When cubic perovskite AgMgF3 (Pm-3m) is calculated with r²SCAN, the density ρ is 5.289 g/cc, the average nearest-neighbor distance is 2.112 Å, the a is 3.902 Å and the ⟨d_NN⟩ (Ag site, 12-fold coordination) is 2.759 Å. As measured, AgMgF3 (Pm-3m) has a = 3.918 Å (cubic perovskite). We ran HSE06 on Sc2InN3 (C2/m) (C2/m order with 50% unlike pairs) and found that its calculated energy band gap is 2.06 eV. When tetragonal Co₃Fe₂Ni₃ (P4mm, no. 99) (biaxially strained by +1.5% in the (001) plane) is calculated with MACE-MPA-0 (machine-learned potential), the E_strained − E_unstrained is 2.833 meV atom⁻¹ and the average of the two in-plane principal stresses (tension taken as positive) is 2.530 GPa. We ran HSE06@PBE on Na2H2OTe (Pm) and found that its calculated minimum vertical band gap is 2.658 eV. We ran PBEsol on tetragonal O₆RuSr₂Zr (P4/mmm, no. 123) (uniaxial strain ∥ [001]: -0.5%) and found that its spin polarization P close to the Fermi level is -0.15 % and its uniaxial stress (tension positive) is -1.477 GPa. We ran r²SCAN on Al2AsSb (P-4m2) and found that its V/N is 26.1 Å^3/atom. We ran PBE+D3 on monoclinic ordered InP₀.₈₇₅As₀.₁₂₅ (Cm, no. 8) and found that its orientationally averaged effective hole mass (harmonic average) is 0.139 m_e. When orthorhombic ordered In₀.₅Al₀.₅As (Pmn2₁, no. 31) is calculated with HSE06@PBE, the calculated energy band gap is 1.35 eV.